Calculated properties

Task: estimate the PBE+D3(BJ) result for trigonal Se (shear strain of +2.25% between the [1-100] and [0001] directions).
Answer: CBM effective mass 0.09 m_0